Simulation summary

According to hybrid DFT (HSE06), the V_Ni (q = 0) defect (4-fold site) in La2Ni3IrGe4 (P4mm, No. 99) (30-atom cell) has a mean density of states in a window of roughly ±0.4 eV centred on EF of 0.445 states/eV per atom.